In6GaP4As3 in P1, neutral Ga_{P} center (site 1 of 4), 28-atom supercell, referenced to the pure elements / DFT (r2SCAN) / defect formation enthalpy ΔHf: 2.29 eV
Mg11SbZn6S18 in P1 / DFT (r2SCAN) / largest on-site spin moment: 0.331 μ_B
Ag2Al2TeSe3 in C2 / optB86b-vdW (remark: doubtful: it includes the strain energy of another functional's geometry) / mixing energy relative to AgAlTe2 and AgAlSe2 in the I-42d structure: 8.703 meV atom⁻¹
(11-20)-oriented SrZnGa surface in P63/mmc, thickness t = 6.8 Å / r²SCAN+SOC (remark: doubtful: it includes the strain energy of another functional's geometry) / surface energy γ: 0.92 J/m^2
ramsdellite-type TiO2 / TASK / median optical excitation energy: 6.800 eV
Ca2RuAlO6 in Fm-3m / hybrid DFT (HSE06) (remark: not the ground state) / atomic volume: 10.8 Å^3/atom
CoPt3Ni2 in C2/m, (100) surface, 12.9 Å film / DFT (r2SCAN) / DOS within ~0.2 eV of EF: 0.868 states/eV per atom / spin polarisation near the Fermi level: -56.31 % / largest on-site spin moment: 2.190 μ_B
Cu4Ni in I4/m / EAM (force field) / polycrystalline shear modulus in the Voigt-Reuss-Hill approximation: 58.16 GPa / E_Hill: 152.5 GPa / single-crystal elastic constant C11: 196.7 GPa / single-crystal elastic constant C12: 93.10 GPa / single-crystal elastic constant C13: 113.4 GPa / single-crystal elastic constant C33: 176.1 GPa
W4Ni3 in Cm / DFT (PBEsol) / DOS within ~0.2 eV of EF: 0.896 states/eV per atom
(001)-oriented TaVB3 surface in Cmcm, thickness t = 6.1 Å / PET-MAD-S 1.6 (machine-learned potential) / surface energy γ: 3.38 J/m^2
Sn3PtS4Se4 in P1, neutral S vacancy (site 2 of 4), 24-atom cell, from the pure elements / DFT (LDA) (remark: doubtful: it includes the strain energy of another functional's geometry) / defect formation enthalpy ΔHf: 2.14 eV
CoPd in R-3m / DFT (PBEsol) / atomic volume: 12.7 Å^3/atom
Yb2Sn in P63/mmc, neutral Xe interstitial, 36-atom cell / DFT (r2SCAN) / DOS within ~0.4 eV of EF: 0.158 states/eV per atom
LaMn2Al2C in P4/mmm, neutral Mn vacancy, 24-atom cell, from the pure elements / DFT (LDA) (remark: doubtful: it includes the strain energy of another functional's geometry) / defect formation enthalpy ΔHf: 2.44 eV
La3B2N4 in Immm, O_{N} center, 1 of 16 replaced / SevenNet-0 (machine-learned potential) / substitutional energy: -2.60 eV
Pd8AuSn6 in R-3 / PET-OMat-S (machine-learned potential) / compression modulus: 99 GPa
CrTe2I in C2/m, sheet, 2 layers / DFT (LDA) / magnetic moment per atom: 0.75 Bohr magnetons per atom
BaTi5O11 in P21/c, neutral V_{Ti} center (site 3 of 5), 68-site supercell / PBEsol+SOC / net spin magnetic moment per cell: 1.999 μ_B / largest on-site spin moment: 0.678 μ_B / largest absolute orbital contribution to an atom's magnetic moment: 0.004 μ_B
(100)-oriented Nb2Fe surface in I4/mmm, thickness t = 4.7 Å / r²SCAN+rVV10 / DOS within ~0.2 eV of EF: 0.934 states/eV per atom / spin polarisation near the Fermi level: 7.66 % / largest on-site spin moment: 2.824 μ_B
Sn3AsTe2 in C2/m / hybrid DFT (HSE06) / DOS within ~0.4 eV of EF: 0.373 states/eV per atom
W2MoS5Te in P3m1, As_{S} center (site 2 of 5), 1 of 20 replaced / MS2 / computed largest gap near EF: 0.302 eV / computed energy gap between occupied and unoccupied states: 0.000 eV
GaAl5As4Sb2 in P2, Be_{Al} center (site 1 of 3), 1 of 10 replaced / DFT (PBEsol) / substitutional energy: 1.02 eV
ScHfNi in Pnma / DFT (PBEsol) (remark: without LO-TO splitting) / top zone-centre optical mode: 240 cm⁻¹
BaSrCa2Sb2O in I4mm, (100) surface, 9.6 Å film / r²SCAN+rVV10 / electron affinity χ: 2.20 eV
Sr2CaSbBr3 in P4/mmm / DD-RSH-CAM / computed largest gap near EF: 2.897 eV / computed energy gap between occupied and unoccupied states: 2.897 eV
γ2-Cr5Al8, Mo_{Cr} center (next to 3 Al and 9 Cr), 1 of 10 replaced / PBEsol+DMFT / max. long-lived d moment (PM state): 1.580 μ_B / largest instantaneous d-electron local moment: 2.524 μ_B
(10-11)-oriented RaAs2O6 surface in P-31m, thickness t = 3.5 Å / DFT (PBEsol) / computed minimum direct band gap: 3.660 eV
(010)-oriented Sr3InAlSi2 surface in Imm2, thickness t = 7.2 Å / DFT (LDA) / work function: 2.47 eV
(100)-oriented Sc3CAs surface in Cmcm, thickness t = 3.5 Å / DFT (PBEsol) / surface energy γ: 1.47 J/m^2
A15 Ti3Ir, Hf_{Ti} center, 1 of 24 replaced / DFT (r2SCAN) / substitutional energy: 0.31 eV
hexagonal HfB2, Br_{B} center, 1 of 16 replaced / hybrid DFT (HSE06) (remark: doubtful: the cell, or its vacuum, may be too small for this result) / DOS within ~0.4 eV of EF: 0.146 states/eV per atom
Ir3RhIn4 in I4/mmm, neutral Ir vacancy (8-fold site), 32-atom cell / hybrid DFT (HSE06) / DOS within ~0.4 eV of EF: 0.354 states/eV per atom